## H interstitial near the SiO$_{2}$–Si(111) interface, 0.8 Å into Si, measured from interface 1, 2 Si bonds (q = +1), 1 Si bonds (q = -1)
DFT-HSE06 results
remark: one site in one model; shallow levels aren't counted; its depth differs with its charge
thermodynamically stable charge state with the Fermi level at the Si valence band maximum: 1 e
equilibrium charge state at E$_{F}$ = E$_{C}$ in Si: -1 e